Calculated properties

HSE06 gives a Co–In defect pair (Co_i–In_Si) in silicon-I (charge 0, spin 1, about C3v symmetry, nucleus: Co with 9 Si at 2.46 to 2.80 Å and 1 In at 2.57 Å, part of the defect and with the most spin) (remark: transition-metal guests' couplings missed their lab check; the orbital term is left out, and may be large) a ⁵⁹Co HFC principal value Aii of least magnitude of -110 MHz, an intermediate-magnitude principal value of the ⁵⁹Co hyperfine tensor of -137 MHz, a ⁵⁹Co principal hyperfine coupling constant of largest magnitude of -137 MHz and a cobalt-59 Fermi contact coupling due to core polarisation of -230 MHz.